Relaxed structures from a DFT study of interstitial H in amorphous In-Ga-Mg oxide (In:Ga:Mg = 1:1:1)

They can include metastable forms and reference structures, such as a clean host or a free molecule. Learned potentials proposed many of the starting structures, and made any amorphous part.

A periodic cell (Ga22HIn22Mg22O88, charge +1), relaxed in HSE06:
155
Lattice="12.3275 0 0 0 12.3275 0 0 0 12.3275" pbc="T T T"
O 11.24 3.58 0.178
In 1.085 3.284 0.333
Mg 3.176 9.178 0.439
Mg 7.684 1.55 0.578
O 6.605 10.068 0.744
O 5.903 2.664 0.791
In 4.172 3.917 0.844
In 11.297 5.644 0.889
O 4.455 7.755 0.911
In 6.585 7.943 0.901
Mg 2.126 12.244 0.856
Mg 2.389 6.566 1.028
O 4.009 0.071 1.18
O 11.11 0.953 1.208
O 0.962 5.211 1.296
Ga 10.232 8.71 1.276
O 8.65 7.838 1.358
O 7.127 5.376 1.48
O 11.498 10.15 1.513
In 9.946 11.717 1.788
O 2.54 3.029 1.867
O 11.503 7.466 1.868
Mg 10.381 3.126 2.01
O 8.536 2.553 2.077
O 7.864 0.143 2.154
Ga 7.256 10.774 2.312
O 2.743 9.718 2.392
In 6.802 3.648 2.522
O 9.994 5.09 2.498
O 12.251 3.064 2.695
Mg 8.359 6.421 2.671
O 8.986 10.089 2.791
Mg 4.136 11.329 2.774
O 1.344 12.135 2.773
O 4.786 4.21 2.852
Mg 0.713 10.224 2.91
O 2.842 6.478 3.004
O 6.369 7.459 2.985
In 12.171 1.151 3.265
In 1.392 4.464 3.276
Mg 4.852 6.157 3.307
Mg 3.688 2.462 3.373
O 5.882 10.494 3.465
Ga 2.705 8.258 3.573
Ga 11.8 7.265 3.677
O 10.289 0.338 3.878
In 8.391 1.42 3.949
O 0.872 8.411 4.018
O 3.93 0.592 4.07
Ga 5.847 8.768 4.132
O 12.05 5.555 4.346
O 10.119 7.894 4.27
Ga 9.962 9.736 4.328
O 6.881 2.908 4.447
Ga 10.087 4.854 4.37
O 11.669 10.448 4.428
O 9.962 3.003 4.5
O 8.335 5.666 4.547
O 2.578 3.424 4.686
O 4.126 8.483 4.737
Mg 2.098 12.296 4.774
O 5.304 5.884 5.274
O 2.05 10.433 5.317
O 0.315 0.783 5.364
O 7.274 0.34 5.451
O 7.02 8.597 5.573
In 5.129 0.404 5.742
O 9.33 10.779 5.695
Ga 10.996 12.064 5.687
Ga 0.446 9.641 5.77
In 6.947 4.466 5.875
In 3.68 4.712 5.876
In 8.736 7.271 5.902
Mg 7.203 10.659 5.978
O 5.221 10.754 6.318
Mg 0.046 5.168 6.377
O 10.301 5.227 6.355
O 1.98 5.636 6.364
In 10.354 2.867 6.523
O 2.919 0.559 6.598
Mg 5.74 7.353 6.637
In 3.488 9.755 6.619
O 0.638 8.232 6.905
O 10.029 0.853 6.971
O 12.293 3.306 6.971
O 5.181 3.813 6.954
O 10.016 8.47 6.98
O 11.818 10.808 6.979
Mg 7.726 1.355 7.136
In 1.295 1.82 7.123
O 8.355 3.326 7.164
O 7.452 6.145 7.252
H 2.848 12.248 7.335
O 3.626 7.782 7.354
Ga 9.616 10.167 7.491
O 5.694 1.124 7.602
Ga 1.794 6.963 7.577
O 7.805 10.466 7.805
Mg 11.423 7.776 8.145
O 0.06 6.016 8.181
Ga 4.763 2.606 8.253
In 9.187 5.168 8.251
O 2.536 10.537 8.408
O 2.942 2.841 8.471
O 5.987 8.075 8.575
O 0.865 0.666 8.846
In 0.403 10.895 8.924
Mg 9.905 0.581 8.985
O 8.053 1.251 9.089
O 9.788 6.997 9.13
Ga 4.093 7.582 9.13
Ga 6.898 9.587 9.107
O 10.267 10.949 9.065
Mg 6.582 6.304 9.347
O 2.262 6.745 9.412
Mg 6.066 0.419 9.502
O 10.597 4.083 9.491
Ga 12.266 4.917 9.639
O 4.683 5.885 9.645
O 7.675 4.697 9.719
O 0.147 8.883 9.668
O 5.691 2.52 9.868
Ga 7.484 2.831 9.861
O 5.809 10.802 9.984
In 2.187 1.689 10.132
O 3.908 0.401 10.221
In 3.607 10.671 10.206
Mg 3.124 4.646 10.258
O 10.688 1.44 10.55
O 1.195 3.87 10.48
O 8.134 9.665 10.511
Ga 1.119 7.586 10.579
O 3.922 8.621 10.638
Ga 10.322 7.133 10.817
Ga 9.959 10.35 10.832
Ga 10.236 3.134 11.04
O 12.073 6.325 10.951
O 11.793 11.211 11.094
O 6.633 6.809 11.393
O 3.399 2.815 11.51
O 8.417 3 11.532
Mg 4.654 6.839 11.524
O 6.719 0.418 11.562
Ga 7.265 10.965 11.585
O 10.591 8.754 11.694
Ga 11.696 0.579 11.793
In 7.786 5.126 11.893
O 9.685 5.839 11.911
O 2.213 10.695 11.898
O 1.109 1.233 11.998
In 4.789 1.197 11.997
O 3.409 5.464 12.092
Mg 0.337 9.752 12.076
O 9.123 11.371 12.161
O 1.536 8.064 12.299

A periodic cell (Ga22HIn22Mg22O88, charge +1), relaxed in r2SCAN:
155
Lattice="12.3275 0 0 0 12.3275 0 0 0 12.3275" pbc="T T T"
O 11.186 3.631 0.199
In 1.064 3.277 0.398
Mg 3.157 9.155 0.499
Mg 7.688 1.532 0.586
H 8.98 7.095 0.571
O 6.619 9.929 0.708
O 5.939 2.711 0.763
In 4.184 3.953 0.818
In 11.316 5.686 0.867
O 4.366 7.652 0.926
In 6.474 7.794 0.885
Mg 2.173 12.28 0.886
Mg 2.415 6.555 1.003
O 4.088 0.01 1.075
O 11.129 0.998 1.2
O 0.969 5.231 1.275
O 8.698 7.777 1.267
Ga 10.29 8.839 1.344
O 7.233 5.423 1.427
O 11.591 10.229 1.525
In 9.986 11.759 1.812
O 2.595 3.045 1.882
O 11.479 7.512 1.891
O 7.9 0.1 2.145
O 8.533 2.556 2.076
Mg 10.378 3.179 2.077
Ga 7.313 10.721 2.209
O 2.787 9.709 2.444
In 6.821 3.718 2.511
O 10.018 5.148 2.541
O 12.315 3.1 2.635
O 9.074 9.958 2.667
Mg 4.225 11.367 2.73
O 4.816 4.316 2.829
Mg 8.377 6.426 2.767
O 1.379 12.158 2.764
Mg 0.761 10.25 2.941
O 2.749 6.438 3.019
O 6.492 7.414 2.968
In 12.2 1.194 3.264
In 1.461 4.534 3.295
Mg 3.764 2.535 3.398
O 5.951 10.502 3.399
Mg 4.767 6.222 3.497
Ga 2.689 8.242 3.618
Ga 11.786 7.239 3.699
O 10.289 0.334 3.846
O 3.998 0.626 3.96
In 8.372 1.435 3.953
O 0.851 8.407 4.015
Ga 5.911 8.787 4.019
O 10.047 7.821 4.251
Ga 9.939 9.664 4.335
O 6.854 2.926 4.428
O 10.024 2.985 4.434
Ga 10.114 4.862 4.426
O 12.091 5.549 4.376
O 11.632 10.416 4.408
O 8.33 5.629 4.604
O 4.274 8.165 4.561
O 2.617 3.436 4.72
Mg 2.159 12.302 4.711
O 0.315 0.723 5.323
O 2.037 10.385 5.274
O 7.25 0.351 5.429
O 5.275 5.842 5.433
O 6.962 8.64 5.543
O 9.268 10.758 5.63
Ga 11 12.027 5.634
In 5.08 0.465 5.744
Ga 0.428 9.609 5.746
In 6.941 4.442 5.93
In 8.574 7.293 5.948
Mg 7.148 10.685 5.945
In 3.679 4.606 6.074
O 5.153 10.727 6.205
Mg 0.137 5.107 6.42
O 10.394 5.096 6.365
O 2.042 5.708 6.41
Mg 5.255 7.685 6.41
O 2.989 0.411 6.51
In 10.453 2.812 6.483
O 0.483 8.164 6.834
O 10.026 0.802 6.929
In 3.284 10.429 6.938
O 0.092 3.205 6.954
O 5.237 3.644 6.998
O 9.921 8.47 6.972
O 11.77 10.776 6.96
Mg 7.775 1.29 7.13
In 1.415 1.653 7.087
O 8.407 3.245 7.145
O 7.543 6.05 7.318
O 3.482 8.126 7.347
Ga 1.797 7.106 7.544
Ga 9.593 10.192 7.459
O 5.75 1.009 7.655
O 7.776 10.531 7.788
Mg 11.339 7.706 8.097
In 9.227 5.088 8.235
O 0.037 5.975 8.206
Ga 4.781 2.458 8.315
O 2.983 2.843 8.487
O 5.942 8.095 8.453
O 2.324 10.405 8.744
O 0.774 0.664 8.864
Mg 9.978 0.594 8.957
In 0.263 10.883 8.985
O 8.11 1.198 9.095
O 9.756 6.949 9.13
Ga 4.058 7.694 9.075
Ga 6.896 9.552 9.056
O 10.252 10.951 9.064
Mg 6.537 6.266 9.155
O 2.233 6.861 9.377
Mg 6.175 0.336 9.51
O 10.586 4.041 9.531
O 4.619 5.931 9.517
Ga 12.263 4.876 9.647
O 7.632 4.642 9.686
O 12.278 8.792 9.651
Ga 7.52 2.777 9.831
O 5.729 2.427 9.93
O 5.829 10.752 10.009
In 2.139 1.682 10.126
O 3.893 0.397 10.187
Mg 3.124 4.591 10.189
In 3.602 10.69 10.375
O 1.181 3.829 10.49
O 8.156 9.604 10.463
O 10.707 1.392 10.576
Ga 1.049 7.594 10.56
O 3.978 8.63 10.679
Ga 10.36 7.186 10.776
Ga 9.953 10.326 10.834
O 12.042 6.28 10.995
Ga 10.248 3.071 11.068
O 11.791 11.18 11.107
O 6.577 6.763 11.346
Mg 4.594 6.826 11.428
O 3.408 2.814 11.486
O 8.426 2.957 11.524
O 6.756 0.358 11.579
Ga 7.25 10.883 11.557
Ga 11.733 0.549 11.814
In 7.741 5.051 11.802
O 10.592 8.767 11.76
In 4.829 1.244 11.927
O 1.128 1.229 12.026
O 3.373 5.449 12.008
O 9.571 6.053 12.002
O 2.186 10.688 12.006
Mg 0.354 9.762 12.143
O 9.114 11.278 12.208
O 1.513 8.06 12.282

A periodic cell (Ga22HIn22Mg22O88, charge +1), relaxed in HSE06:
155
Lattice="12.3275 0 0 0 12.3275 0 0 0 12.3275" pbc="T T T"
O 11.175 3.627 0.208
In 1.039 3.272 0.399
Mg 3.146 9.154 0.509
Mg 7.686 1.534 0.583
H 8.98 7.095 0.586
O 6.645 9.932 0.699
O 5.926 2.69 0.773
In 4.175 3.934 0.818
In 11.302 5.678 0.885
O 4.372 7.673 0.916
In 6.471 7.813 0.877
Mg 2.169 12.282 0.889
Mg 2.402 6.548 0.994
O 4.076 0.026 1.095
O 11.15 0.966 1.191
O 0.953 5.224 1.275
O 8.697 7.769 1.28
Ga 10.293 8.829 1.344
O 7.247 5.385 1.426
O 11.588 10.22 1.526
In 9.98 11.758 1.796
O 2.576 3.044 1.861
O 11.469 7.5 1.9
O 7.907 0.095 2.142
O 8.533 2.541 2.077
Mg 10.37 3.183 2.1
Ga 7.315 10.723 2.205
O 2.782 9.709 2.446
In 6.811 3.692 2.5
O 12.308 3.081 2.642
O 10.019 5.143 2.554
O 9.08 9.965 2.662
Mg 4.213 11.373 2.736
O 4.815 4.299 2.814
Mg 8.361 6.399 2.76
O 1.376 12.157 2.768
O 6.481 7.406 2.946
Mg 0.76 10.25 2.945
O 2.75 6.44 3.001
In 12.193 1.176 3.261
In 1.44 4.531 3.281
Mg 3.733 2.529 3.379
O 5.943 10.487 3.376
Mg 4.769 6.214 3.469
Ga 2.688 8.236 3.604
Ga 11.785 7.248 3.71
O 10.287 0.332 3.839
O 3.995 0.633 3.97
In 8.379 1.438 3.953
O 0.856 8.409 4.011
Ga 5.907 8.777 4.004
O 10.071 7.849 4.279
Ga 9.947 9.685 4.325
O 6.893 2.955 4.425
O 10.019 2.992 4.442
Ga 10.12 4.867 4.442
O 12.091 5.553 4.376
O 11.641 10.422 4.416
O 4.271 8.168 4.547
O 8.354 5.661 4.621
O 2.622 3.476 4.684
Mg 2.148 12.296 4.719
O 0.31 0.72 5.318
O 2.036 10.385 5.288
O 7.243 0.362 5.423
O 5.284 5.851 5.408
O 6.954 8.644 5.529
O 9.279 10.757 5.637
Ga 11.006 12.027 5.641
In 5.068 0.455 5.746
Ga 0.429 9.609 5.752
In 6.95 4.455 5.927
In 3.688 4.629 6.027
In 8.566 7.317 5.954
Mg 7.144 10.692 5.951
O 5.146 10.735 6.217
Mg 0.151 5.08 6.436
O 10.411 5.066 6.38
O 2.051 5.694 6.432
Mg 5.245 7.692 6.395
O 2.976 0.412 6.504
In 10.454 2.808 6.479
O 0.486 8.159 6.83
O 10.037 0.808 6.931
O 0.096 3.174 6.943
In 3.28 10.427 6.938
O 5.224 3.681 6.988
O 9.905 8.462 7.001
O 11.779 10.775 6.966
Mg 7.757 1.313 7.124
In 1.405 1.627 7.11
O 8.41 3.254 7.142
O 7.557 6.047 7.314
O 3.486 8.125 7.346
Ga 1.797 7.102 7.544
Ga 9.589 10.189 7.463
O 5.735 1.031 7.637
O 7.774 10.514 7.781
Mg 11.343 7.694 8.094
In 9.234 5.085 8.237
O 0.052 5.965 8.213
Ga 4.78 2.485 8.297
O 2.979 2.812 8.495
O 5.946 8.087 8.456
O 2.333 10.423 8.741
O 0.799 0.651 8.887
Mg 9.955 0.592 8.957
In 0.265 10.879 8.983
O 8.096 1.21 9.085
Mg 6.527 6.253 9.142
O 9.778 6.926 9.137
Ga 4.061 7.689 9.073
Ga 6.888 9.555 9.055
O 10.25 10.955 9.062
O 2.232 6.887 9.375
Mg 6.149 0.352 9.504
O 10.592 4.05 9.549
O 4.615 5.933 9.532
O 12.276 8.797 9.644
O 7.639 4.65 9.692
Ga 12.267 4.883 9.666
Ga 7.512 2.784 9.834
O 5.727 2.435 9.905
O 5.829 10.763 10
In 2.164 1.674 10.137
O 3.899 0.381 10.217
Mg 3.136 4.577 10.222
In 3.6 10.682 10.375
O 1.189 3.839 10.511
O 8.154 9.62 10.453
O 10.699 1.39 10.573
Ga 1.045 7.604 10.555
O 3.988 8.637 10.666
Ga 10.369 7.182 10.781
Ga 9.954 10.326 10.829
O 12.048 6.288 11.001
Ga 10.245 3.067 11.072
O 11.799 11.175 11.1
Mg 4.593 6.832 11.431
O 6.576 6.761 11.369
O 3.436 2.807 11.478
O 8.421 2.968 11.52
Ga 7.257 10.893 11.546
O 6.753 0.363 11.578
Ga 11.738 0.546 11.798
In 7.755 5.068 11.8
O 10.576 8.767 11.758
In 4.83 1.227 11.943
O 1.129 1.235 12.019
O 3.391 5.445 12.027
O 9.578 6.06 12.013
O 2.196 10.689 12.012
Mg 0.361 9.773 12.154
O 9.119 11.287 12.194
O 1.513 8.066 12.276

A periodic cell (Ga22HIn22Mg22O88, charge +1), relaxed in r2SCAN:
155
Lattice="12.3275 0 0 0 12.3275 0 0 0 12.3275" pbc="T T T"
O 11.206 3.555 0.226
In 1.059 3.241 0.408
Mg 3.114 9.23 0.429
Mg 7.663 1.569 0.594
O 6.659 10.016 0.735
O 5.895 2.762 0.786
In 6.83 7.902 0.813
O 4.607 7.957 0.827
In 4.151 4.034 0.89
In 11.229 5.617 0.901
Mg 2.152 12.292 0.859
O 4.064 0.055 1.033
Mg 2.113 6.555 0.984
O 11.104 0.923 1.218
Ga 10.345 8.693 1.293
O 0.898 5.142 1.381
O 7.196 5.421 1.427
O 8.808 7.776 1.395
O 11.541 10.151 1.517
H 4.32 7.477 1.625
In 9.935 11.69 1.805
O 2.584 3.035 1.925
O 11.612 7.433 1.867
O 7.862 0.153 2.133
O 8.508 2.579 2.088
Mg 10.364 3.115 2.104
Ga 7.278 10.78 2.288
O 2.829 9.77 2.388
In 6.811 3.733 2.54
O 10.009 5.092 2.573
O 12.271 2.978 2.66
Mg 8.401 6.407 2.72
O 3.035 6.715 2.734
Mg 4.214 11.395 2.68
O 1.372 12.112 2.737
O 8.974 10.056 2.808
O 4.803 4.317 2.899
O 6.409 7.416 2.9
Mg 0.744 10.21 2.909
In 12.153 1.07 3.259
Mg 3.798 2.53 3.426
In 1.361 4.335 3.355
O 5.892 10.524 3.429
Mg 4.813 6.203 3.6
Ga 2.764 8.355 3.619
Ga 11.841 7.215 3.699
O 10.254 0.303 3.873
O 4 0.619 3.953
In 8.356 1.43 3.956
O 0.913 8.382 3.969
Ga 5.931 8.786 3.999
O 10.129 7.819 4.273
Ga 10.074 4.842 4.447
O 12.13 5.511 4.372
Ga 9.943 9.665 4.351
O 11.651 10.396 4.398
O 6.834 2.927 4.457
O 9.987 2.971 4.462
O 8.302 5.64 4.585
O 4.298 8.225 4.636
Mg 2.161 12.268 4.687
O 2.635 3.412 4.761
O 2.074 10.337 5.229
O 0.318 0.689 5.318
O 7.247 0.337 5.435
O 5.259 5.855 5.504
O 7.001 8.644 5.514
In 5.075 0.427 5.746
Ga 0.444 9.61 5.738
O 9.31 10.759 5.688
Ga 10.988 12.013 5.674
In 8.601 7.286 5.933
In 6.937 4.453 5.955
Mg 7.159 10.677 5.951
In 3.671 4.588 6.151
O 5.176 10.707 6.263
Mg 0.128 5.121 6.415
O 10.383 5.123 6.353
O 2.041 5.717 6.389
Mg 5.261 7.736 6.43
O 2.982 0.366 6.486
In 10.455 2.81 6.502
O 0.475 8.141 6.793
O 0.103 3.208 6.895
In 3.282 10.416 6.925
O 10.026 0.808 6.956
O 9.911 8.466 6.993
O 11.837 10.787 6.958
Mg 7.762 1.307 7.128
In 1.416 1.636 7.059
O 5.255 3.684 7.069
O 8.411 3.26 7.153
O 7.553 6.07 7.321
O 3.462 8.125 7.374
Ga 1.788 7.102 7.542
Ga 9.547 10.171 7.494
O 5.736 1.022 7.65
O 7.743 10.529 7.807
Mg 11.343 7.728 8.104
In 9.222 5.097 8.249
O 0.046 5.992 8.197
Ga 4.756 2.452 8.326
O 2.947 2.811 8.396
O 5.918 8.113 8.469
O 2.333 10.439 8.731
O 0.756 0.701 8.858
Mg 9.954 0.601 8.976
In 0.272 10.922 8.977
O 8.085 1.214 9.095
O 9.772 6.95 9.136
Ga 4.041 7.714 9.101
Ga 6.85 9.58 9.084
O 10.235 10.948 9.057
Mg 6.545 6.285 9.154
O 2.237 6.831 9.392
Mg 6.178 0.366 9.51
O 10.607 4.028 9.5
Ga 12.256 4.907 9.649
O 4.633 5.972 9.6
O 12.321 8.836 9.608
O 7.615 4.652 9.689
Ga 7.5 2.792 9.845
O 5.702 2.441 9.941
O 5.789 10.8 10.012
In 2.102 1.767 10.107
O 3.842 0.481 10.196
Mg 3.096 4.747 10.299
In 3.592 10.761 10.353
O 1.192 3.878 10.495
Ga 1.037 7.625 10.526
O 8.108 9.632 10.492
O 10.681 1.425 10.579
O 3.948 8.674 10.693
Ga 10.318 7.113 10.814
Ga 9.932 10.312 10.824
O 12.074 6.299 10.995
Ga 10.23 3.118 11.072
O 11.758 11.197 11.092
O 6.648 6.828 11.328
Mg 4.683 6.906 11.449
O 3.369 2.94 11.516
O 8.409 2.964 11.528
O 6.732 0.416 11.573
Ga 7.261 10.962 11.583
O 10.599 8.735 11.703
Ga 11.688 0.561 11.811
In 7.74 5.071 11.819
In 4.801 1.332 11.914
O 9.654 5.796 11.877
O 1.101 1.238 12.006
O 2.139 10.732 11.957
O 3.397 5.62 12.136
Mg 0.318 9.782 12.099
O 9.12 11.327 12.167
O 1.5 8.108 12.254

A periodic cell (Ga22HIn22Mg22O88, charge +1), relaxed in HSE06:
155
Lattice="12.3275 0 0 0 12.3275 0 0 0 12.3275" pbc="T T T"
O 11.201 3.545 0.234
In 1.049 3.238 0.389
Mg 3.107 9.229 0.441
Mg 7.657 1.574 0.594
O 6.679 10.024 0.73
O 5.88 2.747 0.793
In 6.833 7.921 0.819
O 4.616 7.978 0.819
In 4.139 4.018 0.886
In 11.225 5.597 0.923
Mg 2.147 12.291 0.865
Mg 2.107 6.545 0.977
O 4.05 0.076 1.059
O 11.123 0.876 1.212
Ga 10.357 8.667 1.279
O 0.894 5.129 1.386
O 7.218 5.394 1.434
O 8.8 7.794 1.422
O 11.53 10.131 1.519
H 4.297 7.493 1.601
In 9.921 11.68 1.791
O 2.559 3.029 1.901
O 11.607 7.41 1.872
O 7.863 0.157 2.127
O 8.505 2.568 2.091
Mg 10.35 3.117 2.13
Ga 7.27 10.793 2.288
O 2.826 9.784 2.39
In 6.801 3.715 2.526
O 10.012 5.086 2.588
O 12.248 2.947 2.672
Mg 8.401 6.397 2.718
O 3.073 6.752 2.691
Mg 4.196 11.404 2.691
O 1.366 12.107 2.743
O 8.96 10.083 2.824
O 4.8 4.304 2.878
O 6.408 7.423 2.889
Mg 0.741 10.207 2.913
In 12.139 1.04 3.256
In 1.316 4.302 3.345
Mg 3.767 2.523 3.4
O 5.878 10.519 3.412
Mg 4.833 6.202 3.552
Ga 2.772 8.36 3.602
Ga 11.844 7.221 3.708
O 10.246 0.301 3.872
O 3.994 0.629 3.967
In 8.358 1.433 3.955
O 0.925 8.38 3.955
Ga 5.926 8.787 3.992
O 10.151 7.845 4.294
Ga 9.949 9.684 4.343
O 12.13 5.512 4.373
O 11.659 10.397 4.405
O 6.867 2.96 4.451
O 9.974 2.977 4.471
Ga 10.077 4.847 4.465
O 8.329 5.674 4.605
O 4.294 8.244 4.632
O 2.637 3.452 4.716
Mg 2.147 12.263 4.696
O 2.07 10.337 5.245
O 0.31 0.683 5.315
O 7.238 0.353 5.433
O 5.274 5.869 5.463
O 6.993 8.655 5.507
Ga 0.443 9.614 5.747
O 9.324 10.758 5.7
Ga 10.989 12.013 5.686
In 5.061 0.425 5.75
In 8.586 7.311 5.941
In 6.946 4.466 5.952
Mg 7.155 10.69 5.958
In 3.684 4.621 6.078
O 5.168 10.723 6.275
Mg 0.144 5.09 6.428
O 10.402 5.085 6.37
O 2.05 5.702 6.407
Mg 5.25 7.744 6.416
O 2.968 0.365 6.482
In 10.455 2.804 6.496
O 0.48 8.135 6.788
O 0.105 3.174 6.886
In 3.279 10.417 6.924
O 10.035 0.815 6.964
O 5.232 3.721 7.046
O 9.895 8.457 7.019
O 11.844 10.787 6.967
Mg 7.743 1.331 7.126
In 1.406 1.608 7.085
O 8.412 3.269 7.151
O 7.564 6.065 7.319
O 3.467 8.121 7.375
Ga 1.79 7.095 7.54
Ga 9.542 10.165 7.5
O 5.72 1.05 7.634
O 7.74 10.513 7.802
Mg 11.35 7.711 8.095
In 9.227 5.089 8.249
O 0.063 5.978 8.199
Ga 4.754 2.488 8.307
O 2.942 2.771 8.408
O 5.923 8.107 8.473
O 2.342 10.453 8.727
O 0.779 0.683 8.882
Mg 9.926 0.595 8.979
In 0.276 10.914 8.977
O 8.067 1.229 9.089
Mg 6.542 6.277 9.149
O 9.798 6.921 9.138
Ga 4.045 7.705 9.098
Ga 6.841 9.585 9.083
O 10.23 10.947 9.057
O 2.241 6.84 9.386
Mg 6.143 0.385 9.506
O 10.613 4.036 9.524
O 4.637 5.973 9.615
O 0 8.832 9.599
O 7.625 4.661 9.7
Ga 12.264 4.907 9.659
O 5.696 2.454 9.92
Ga 7.489 2.801 9.855
O 5.785 10.81 10.002
In 2.129 1.751 10.116
O 3.852 0.462 10.23
Mg 3.107 4.742 10.322
In 3.591 10.749 10.352
O 1.201 3.881 10.51
Ga 1.045 7.63 10.52
O 8.102 9.648 10.483
O 10.671 1.414 10.579
O 3.95 8.676 10.678
Ga 10.347 7.103 10.809
Ga 9.931 10.308 10.82
O 12.092 6.3 10.994
Ga 10.229 3.105 11.077
O 11.766 11.185 11.084
O 6.652 6.829 11.357
O 3.387 2.932 11.511
O 8.407 2.977 11.528
Mg 4.686 6.913 11.455
O 6.726 0.422 11.572
Ga 7.266 10.973 11.575
O 10.59 8.729 11.693
Ga 11.693 0.549 11.799
In 7.765 5.095 11.824
In 4.8 1.317 11.933
O 9.669 5.821 11.901
O 1.1 1.238 11.999
O 2.149 10.73 11.963
O 3.41 5.615 12.147
Mg 0.325 9.786 12.108
O 9.124 11.33 12.155
O 1.502 8.108 12.25

A periodic cell (Ga22HIn22Mg22O88, charge +1), relaxed in r2SCAN:
155
Lattice="12.3275 0 0 0 12.3275 0 0 0 12.3275" pbc="T T T"
O 11.196 3.648 0.138
In 1.038 3.339 0.368
Mg 3.171 9.152 0.511
Mg 7.704 1.527 0.583
In 11.259 5.815 0.619
O 5.968 2.75 0.718
O 6.577 10.017 0.734
In 4.189 3.96 0.822
O 4.42 7.684 0.938
Mg 2.18 12.316 0.873
Mg 2.375 6.543 1.017
O 8.624 7.849 1.05
In 6.483 7.882 0.974
O 4.094 0.07 1.068
O 11.109 1.007 1.188
O 0.894 5.266 1.298
Ga 10.231 8.815 1.275
O 7.104 5.402 1.407
O 11.565 10.207 1.481
O 2.573 3.07 1.846
In 9.998 11.742 1.774
O 11.389 7.511 1.9
Mg 10.402 3.226 1.981
O 7.933 0.111 2.133
O 8.547 2.579 2.064
Ga 7.313 10.748 2.246
O 2.808 9.721 2.446
In 6.808 3.694 2.529
O 10.035 5.159 2.462
O 12.301 3.076 2.62
Mg 8.407 6.395 2.57
O 9.066 9.964 2.681
Mg 4.241 11.367 2.691
O 1.368 12.16 2.747
O 4.801 4.274 2.855
Mg 0.761 10.244 2.885
O 2.767 6.451 3.017
O 6.528 7.411 3.012
In 12.179 1.186 3.271
In 1.406 4.529 3.277
Mg 3.717 2.524 3.374
O 5.951 10.493 3.417
Mg 4.784 6.212 3.491
Ga 2.724 8.254 3.619
Ga 11.798 7.219 3.67
O 10.291 0.281 3.862
O 4.011 0.617 3.931
In 8.42 1.437 3.94
O 0.865 8.398 4.001
Ga 5.953 8.784 4.071
Ga 9.988 9.708 4.288
O 6.87 2.879 4.432
O 10.037 2.974 4.43
Ga 10.1 4.849 4.352
O 12.066 5.543 4.388
O 10.168 7.881 4.439
O 11.683 10.444 4.401
O 8.337 5.635 4.495
O 4.303 8.163 4.576
O 2.568 3.421 4.7
Mg 2.173 12.282 4.69
O 0.337 0.702 5.33
O 2.078 10.365 5.273
O 7.313 0.298 5.409
O 5.256 5.815 5.424
O 7.03 8.605 5.58
In 5.132 0.439 5.686
Ga 0.472 9.583 5.71
O 9.313 10.628 5.703
Ga 11.042 12.011 5.663
In 6.935 4.424 5.89
In 8.672 7.23 5.918
In 3.652 4.577 6.046
Mg 7.208 10.646 6.004
O 5.214 10.707 6.204
O 10.316 5.129 6.353
Mg 5.319 7.633 6.429
O 3.023 0.4 6.473
In 10.455 2.82 6.478
Mg 0.067 5.159 6.466
O 2.011 5.664 6.481
O 10.058 0.783 6.924
O 0.089 3.224 6.915
O 5.226 3.605 6.944
O 0.542 8.179 6.861
In 3.339 10.455 6.924
O 11.757 10.694 6.98
Mg 7.794 1.264 7.108
In 1.453 1.686 7.051
O 8.403 3.211 7.125
O 7.542 6.008 7.246
O 3.546 8.103 7.355
O 9.806 8.295 7.443
Ga 1.891 7.133 7.522
Ga 9.649 10.138 7.515
O 5.774 0.97 7.611
O 7.827 10.511 7.863
Ga 4.784 2.413 8.258
In 9.164 5.024 8.251
O 12.205 6.016 8.254
Mg 11.544 7.843 8.269
O 2.982 2.788 8.398
O 5.968 8.083 8.448
H 9.069 7.64 8.74
O 2.392 10.414 8.724
O 0.8 0.675 8.828
Mg 9.996 0.587 8.951
In 0.343 10.925 8.986
O 8.119 1.151 9.072
Ga 4.098 7.677 9.1
Ga 6.914 9.51 9.08
O 10.274 10.944 9.103
Mg 6.675 6.31 9.174
O 2.256 6.84 9.365
O 8.852 6.962 9.429
Mg 6.191 0.311 9.479
O 10.568 4.024 9.466
O 4.721 5.963 9.61
O 7.56 4.554 9.694
Ga 12.23 4.904 9.697
Ga 7.503 2.706 9.829
O 0.101 8.894 9.753
O 5.713 2.352 9.883
O 5.916 10.742 10.05
In 2.147 1.726 10.105
O 3.889 0.383 10.178
Mg 3.134 4.666 10.224
O 1.202 3.797 10.435
In 3.617 10.688 10.392
O 10.737 1.41 10.544
Ga 1.052 7.525 10.614
O 8.147 9.387 10.556
O 4.032 8.641 10.689
Ga 10.062 10.357 10.868
Ga 10.239 3.09 11.025
O 12.201 6.186 11.039
O 11.828 11.22 11.133
Ga 8.859 7.604 11.299
O 3.454 2.866 11.437
O 6.807 6.901 11.361
O 8.436 2.876 11.505
Mg 4.7 6.854 11.466
O 6.761 0.377 11.572
Ga 7.248 10.899 11.573
O 10.456 8.727 11.702
Ga 11.753 0.604 11.81
In 7.712 4.919 11.847
O 9.518 5.894 11.777
In 4.841 1.273 11.888
O 1.147 1.268 12.016
O 3.415 5.499 12.039
O 2.213 10.696 12.017
Mg 0.394 9.747 12.08
O 9.09 11.303 12.14
O 1.542 8.07 12.32
